CaGa4P4S [R3m] was studied in HSE06, where its mean electron effective mass equals 0.18 electron masses.
Within HSE06, K2YbCl4 [I4/mmm] is found to have a mean electron effective mass of 0.45 electron masses.
Within r²SCAN, triclinic GaAl3La4O12 [P-1] is found to have a mean electron effective mass of 0.82 electron masses.
Within r²SCAN, monoclinic HgNa2SiSeTe3 [Cm] is found to have a mean electron effective mass of 0.16 electron masses.
RbScSe2 [P-3m1] was studied in LDA+SOC, where its mean electron effective mass equals 0.73 electron masses.
monoclinic Nb2InAlO8 [P2] was studied in OFR2, where its mean electron effective mass equals 1.87 electron masses.
orthorhombic Ba5TeSe4 [Immm] was studied in rev-vdW-DF2 (remark: doubtful), where its mean electron effective mass equals 0.40 electron masses.
Within GGA-PBEsol, tetragonal AlGaPSb [P-4m2] is found to have a mean electron effective mass of 0.09 electron masses.